First-principles data

compound & symmetry & functional & volume [Å³/atom] \\
\hline
FeCoPdNi & #47 & DFT-PBEsol & 11.8 \\